Calculated properties

| Compound | Space group | Theory | Result |
|---|---|---|---|
| MnRh2Ge4 | P4/mmm | SevenNet-l3i5 (machine-learned potential) | C44 17.30 GPa; maximum zone-centre phonon frequency ω_max of the modelled cell 234.1 cm-1; Poisson's ratio (Hill) 0.427; longitudinal wave velocity of the polycrystalline aggregate 3.645 km/s; aggregate shear-wave velocity VS 1.298 km/s; ΘD (elastic) 174.9 K |
| Sc4FeAl3 | P4/mmm | PET-OMat-S (machine-learned potential) | heat of formation -0.39 eV per atom |